Simulation summary

Mg2Cd2TeSe3 [C2, monoclinic] / HSE (remark: doubtful: it includes the strain energy of another functional's geometry) / ΔH_mix relative to MgCdTe2 (I-42d) and MgCdSe2 (I-42d) 9.274 meV per atom
Mg2Cd2Te3Se [C2, monoclinic] / revTPSS (remark: doubtful: it includes the strain energy of another functional's geometry) / ΔH_mix relative to MgCdTe2 (I-42d) and MgCdSe2 (I-42d) 6.604 meV per atom